First-principles data

Q: What does r2SCAN meta-GGA give for ScV2Ga4 [I4/mmm]?
A: The formation energy is -0.51 eV atom⁻¹.

Task: estimate the r2SCAN meta-GGA result for Ca2Ni6P5 [I4/mmm, tetragonal].
Answer: formation energy -0.82 eV atom⁻¹

Q: What does r2SCAN meta-GGA give for GaGeO3 [P-31m, trigonal]?
A: The formation energy is -1.82 eV atom⁻¹.

Q: What does r2SCAN meta-GGA give for Mo2AsP3 [Cm]?
A: The formation energy is -0.48 eV atom⁻¹.

Experiment gives CuAl (C2/m) a formation enthalpy of -9.8 kcal/mol (298 K).
Q: What does r2SCAN meta-GGA give for eta2-CuAl?
A: The formation energy is -0.24 eV atom⁻¹.

Q: What does r2SCAN meta-GGA give for 2H-silver aluminium oxide?
A: The formation energy is -2.18 eV atom⁻¹.

Task: estimate the r2SCAN+rVV10 result for Ta2Cu [I4/mcm, tetragonal].
Answer: formation energy 0.03 eV atom⁻¹

Task: estimate the r2SCAN+rVV10 result for 1T'-tantalum(IV) telluride.
Answer: formation energy -0.43 eV atom⁻¹

Q: What does r2SCAN meta-GGA give for Y3HfN4 [Cmmm, orthorhombic]?
A: The formation energy is -1.97 eV atom⁻¹.

Q: What does r2SCAN meta-GGA give for ErYAl2O6 [Pmc21, orthorhombic]?
A: The formation energy is -3.66 eV atom⁻¹.

Task: estimate the r2SCAN meta-GGA result for LaRu2Ge2 [I4/mmm, tetragonal].
Answer: formation energy -0.74 eV atom⁻¹

Task: estimate the r2SCAN meta-GGA result for MnNi2 [Cmmm, orthorhombic].
Answer: formation energy -0.19 eV atom⁻¹

Task: estimate the r2SCAN meta-GGA result for La5Ga2Bi [I4/mcm, tetragonal].
Answer: formation energy -0.71 eV atom⁻¹

Q: What does r2SCAN meta-GGA give for ZrNiAl [P-62m, hexagonal]?
A: The formation energy is -0.68 eV atom⁻¹.

Task: estimate the r2SCAN meta-GGA result for Zr5MoZn4 [P4/mmm].
Answer: formation energy -0.27 eV atom⁻¹

Task: estimate the r2SCAN+rVV10 result for CuGe2As3 [Cc, monoclinic].
Answer: formation energy -0.06 eV atom⁻¹